Simulation summary

compound, symmetry, method, result
hexagonal Ca₂PtZn₃, "P6₃/mmc, No. 194", r2SCAN meta-GGA, Vzz(Ca) 0.91 ×10²¹ V/m²; η of the EFG at Ca 0.00; Ca quadrupolar coupling magnitude 0.900 MHz; max. NQR freq. (Ca) 0.193 MHz; Vzz(Zn) 3.03 ×10²¹ V/m²; η of the EFG at Zn 0.92
tetragonal SrMg₂Sn₂O₇, "I4/mmm, No. 139", r2SCAN meta-GGA, ΔE(VB1–VB2) 0.02 eV